Task: estimate the r2SCAN+rVV10 result for trigonal Bi2Se2IBr (P3m1).
Answer: volume per atom 33.1 A^3/atom

Q: What does DFT-r2SCAN give for orthorhombic AgPdRhO4 (Imma)?
A: The volume per atom is 12.3 A^3/atom.